DFT results

TaNi (P4/nmm, tetragonal) by EAM (force field) => average volume per atom 14.2 Å³ per atom